Calculated properties

## monoclinic PtS2O8 (space group #12)
r2SCAN+D3(BJ) results
a-axis length: 9.599 Å
lattice parameter b: 6.705 Å
unit-cell parameter c: 4.546 Å

## kesterite Cu2ZnSnS4, Mo replacing Zn (Mo_Zn), site fraction 1/4
r2SCAN results
a-axis length: 5.412 Å
unit-cell parameter c: 10.91 Å
mean dopant-site bond length (CN = 4): 2.307 Å
change in cell volume per atom: 0.696 %

## monoclinic PVS4 (space group #12)
rVV10 results
a-axis length: 11.36 Å
lattice parameter b: 6.858 Å
unit-cell parameter c: 6.257 Å
mass per unit volume: 2.865 g cm⁻³
mean NN distance: 2.138 Å
cell angle beta (conventional cell): 91.15 °

## Sc3GaO, (110) thin film, approximately 13 Å thick, indexed in the unit cell of the ordered structure
PBEsol results
a-axis length: 5.858 Å
lattice parameter b: 8.697 Å
mean NN distance: 2.291 Å
z_max − z_min of the atomic positions: 11.63 Å

## orthorhombic MgZn2CrN4 (space group #31), Cd replacing Zn (Cd_Zn), site fraction 1/8
r2SCAN results
a-axis length: 6.452 Å
lattice parameter b: 5.559 Å
unit-cell parameter c: 5.241 Å
mean dopant-site bond length (CN = 4): 2.196 Å
change in cell volume per atom: 2.015 %

## tetragonal LaYPd6 (space group #123), Ta replacing Y (Ta_Y), site fraction 1/4
r2SCAN results
a-axis length: 4.126 Å
unit-cell parameter c: 8.270 Å
mean dopant-site bond length (CN = 12): 2.803 Å
change in cell volume per atom: -1.576 %

## tetragonal CrPt5P (space group #123)
r2SCAN results
a-axis length: 3.902 Å
unit-cell parameter c: 6.931 Å

## monoclinic Ga4NP2As (space group #6), Se replacing N (Se_N), site fraction 1/4
r2SCAN results
a-axis length: 6.174 Å
lattice parameter b: 3.809 Å
unit-cell parameter c: 6.523 Å
mean dopant-site bond length (CN = 4): 2.542 Å
change in cell volume per atom: 4.864 %

## Ga2Si2O7 (space group C2/m), Zn substituting for Ga, 1 in 8
r2SCAN results
a-axis length: 6.396 Å
lattice parameter b: 8.039 Å
unit-cell parameter c: 4.663 Å
mean dopant-site bond length (CN = 6): 2.247 Å
change in cell volume per atom: 0.909 %

## trigonal GaAlBP3 (space group #156)
r2SCAN results
a-axis length: 3.633 Å
unit-cell parameter c: 18.32 Å

## LiNbO3-type ZnSnO3 (space group #161), Mo replacing Sn (Mo_Sn), site fraction 1/8
r2SCAN results
a-axis length: 5.273 Å
unit-cell parameter c: 14.05 Å
mean dopant-site bond length (CN = 6): 2.048 Å
change in cell volume per atom: -0.255 %

## trigonal CsAgPbF6 (space group #149)
r2SCAN results
a-axis length: 6.154 Å
unit-cell parameter c: 6.184 Å

## monoclinic Sb4Te3 (space group #12)
rVV10 results
a-axis length: 7.632 Å
lattice parameter b: 4.404 Å
unit-cell parameter c: 28.32 Å

## tetragonal TiNb2Ru3 (space group #123), Zr replacing Ti (Zr_Ti), site fraction 1/4
r2SCAN results
a-axis length: 3.091 Å
unit-cell parameter c: 9.755 Å
mean dopant-site bond length (CN = 8): 2.711 Å
change in cell volume per atom: 1.601 %

## orthorhombic ordered In0.25Al0.75P0.25As0.75 (space group #25)
r2SCAN results
a-axis length: 4.048 Å
lattice parameter b: 4.050 Å
unit-cell parameter c: 11.48 Å

## orthorhombic Rb2MnSe2 (space group #72), Fe replacing Mn (Fe_Mn), site fraction 1/6
r2SCAN results
remark: not the ground state
a-axis length: 7.305 Å
lattice parameter b: 13.80 Å
unit-cell parameter c: 6.610 Å
mean dopant-site bond length (CN = 4): 2.516 Å
change in cell volume per atom: -0.698 %

## cubic Pt7In (space group #225), Ge replacing In (Ge_In), site fraction 1/4
r2SCAN results
a-axis length: 7.933 Å
mean dopant-site bond length (CN = 12): 2.780 Å
change in cell volume per atom: -0.710 %

## ScInN2 (space group P3m1)
r2SCAN results
a-axis length: 3.566 Å
unit-cell parameter c: 10.79 Å

## trigonal SrZn2P2 (space group #164), In replacing Zn (In_Zn), site fraction 1/12
r2SCAN results
a-axis length: 4.128 Å
unit-cell parameter c: 7.090 Å
mean dopant-site bond length (CN = 4): 2.582 Å
change in cell volume per atom: 2.027 %

## tetragonal Ta4AlGe (space group #97)
r2SCAN results
a-axis length: 6.287 Å
unit-cell parameter c: 5.112 Å
mass per unit volume: 13.53 g cm⁻³
mean NN distance: 2.645 Å
smallest interatomic separation: 2.556 Å

## cubic Ti2C, B replacing C (B_C), 6.25% B-doped
PBEsol results
a-axis length: 8.563 Å
mean dopant-site bond length (CN = 6): 2.143 Å
change in cell volume per atom: 0.482 %

## monoclinic AlB3PAs3 (space group #6)
r2SCAN results
a-axis length: 5.791 Å
lattice parameter b: 3.460 Å
unit-cell parameter c: 6.135 Å
mass per unit volume: 4.257 g cm⁻³
mean NN distance: 2.102 Å
As–neighbour distance averaged over the 4 closest atoms: 2.187 Å

## bcc Fe, substitutional vanadium dopant, site fraction 1/32
r2SCAN results
remark: doubtful
a-axis length: 2.865 Å
mean dopant-site bond length (CN = 8): 2.494 Å
change in cell volume per atom: -0.198 %

## tetragonal GdCo9Si2 (space group #141), Pd replacing Co (Pd_Co) (12-fold site), site fraction 1/18
PBEsol results
a-axis length: 9.607 Å
unit-cell parameter c: 6.200 Å
mean dopant-site bond length (CN = 12): 2.613 Å
change in cell volume per atom: 1.714 %

## tetragonal Sr4MnSnO8 (space group #123)
r2SCAN results
remark: not the ground state
a-axis length: 3.937 Å
unit-cell parameter c: 12.54 Å

## wurtzite CdSe (space group P63mc), Re substituting for Cd, 1 in 18
r2SCAN results
a-axis length: 4.338 Å
unit-cell parameter c: 7.079 Å
mean dopant-site bond length (CN = 4): 2.421 Å
change in cell volume per atom: -0.528 %

## tetragonal WFe2Ni (space group #119), Mn replacing W (Mn_W), site fraction 1/8
PBEsol results
remark: doubtful
a-axis length: 3.598 Å
unit-cell parameter c: 7.111 Å
mean dopant-site bond length (CN = 12): 2.495 Å
change in cell volume per atom: -0.932 %

## orthorhombic LaPdGe2 (space group #63)
r2SCAN results
a-axis length: 4.410 Å
lattice parameter b: 17.44 Å
unit-cell parameter c: 4.402 Å
mass per unit volume: 7.665 g cm⁻³
mean NN distance: 2.698 Å
Ge–neighbour distance averaged over the 3 closest atoms: 2.526 Å

## rhombohedral Ti2ZrMoC4 (space group #160)
r2SCAN results
a-axis length: 3.131 Å
unit-cell parameter c: 30.71 Å
mass per unit volume: 6.325 g cm⁻³
mean NN distance: 2.199 Å
smallest interatomic separation: 2.185 Å

## hexagonal CaHf3N4 (space group #194), Nb replacing Ca (Nb_Ca), site fraction 1/6
r2SCAN results
a-axis length: 3.223 Å
unit-cell parameter c: 21.51 Å
mean dopant-site bond length (CN = 6): 2.371 Å
change in cell volume per atom: -1.224 %

## monoclinic ordered CsNa0.5Li1.5As (space group #6), Hg replacing Na (Hg_Na), site fraction 1/4
r2SCAN results
a-axis length: 6.917 Å
lattice parameter b: 4.617 Å
unit-cell parameter c: 7.232 Å
mean dopant-site bond length (CN = 6): 2.850 Å
change in cell volume per atom: 0.335 %

## Na5Li3 (space group Im-3m), Hf substituting for Na (next to 8 Na), 1 in 20
r2SCAN results
a-axis length: 7.844 Å
mean dopant-site bond length (CN = 8): 3.384 Å
change in cell volume per atom: -4.242 %